compound & space group & theory & electron effective mass [electron masses] \\
\hline
cubic Ta4Fe4BiSb3 (tantalum iron bismuth antimonide) & P-43m & r2SCAN & 0.36 \\